Simulation summary

ordered Al$_{0.5}$Ga$_{0.5}$N (P3m1, No. 156), (11$\bar{2}$0)-oriented surface, 4.8 Å slab
functional: PBE
electron affinity (EA): 3.92 eV

Sc$_{4}$In$_{3}$N$_{7}$ (C2/m, No. 12), neutral Sc antisite on the In site (site 2 of 2), cell size N$_{atoms}$ = 28
functional: B3LYP
computed largest gap near E$_{F}$: 2.731 eV
computed electronic gap between occupied and empty levels: 2.731 eV

CaZrO$_{3}$ (P3m1, No. 156), neutral native O interstitial, biaxial ε$_{∥}$ = +2%, (0001) plane in the ordered lattice's basis, cell size 30 atoms, μ$_{i}$ at pure-element values
functional: vdW-DF
remark: doubtful: it includes the strain energy of another functional's geometry
energy of formation: 1.13 eV

wurtzite InSb (P63mc), (10-10) surface, 15.9 Å film
functional: PBEsol
electron affinity (EA): 4.13 eV
lab value: InSb (phase not stated): electron affinity 4.59 eV (77 K)

beta-InSe, neutral In vacancy, Se-rich limit, 32-atom supercell
functional: MACE-MPA-0+D3(BJ) (machine-learned potential)
energy of formation: 1.17 eV

Se$_{3}$S$_{5}$ (Cm, No. 8)
functional: PBE+D3(BJ)
volume: 21.5 Å³ per atom

ordered AlP$_{0.2}$As$_{0.8}$ (R3m, No. 160), (11$\bar{2}$0)-oriented surface, 6.0 Å slab
functional: HSE06
computed electronic band gap: 0.96 eV

3R-WS$_{2}$, two-dimensional (2D) nanosheet, 1L
functional: rev-vdW-DF2
computed smallest direct gap: 1.899 eV
lab value: bulk WS2 (3R, R3m): smallest direct gap 2.06 eV (77 K, A exciton transition energy, exciton binding not added)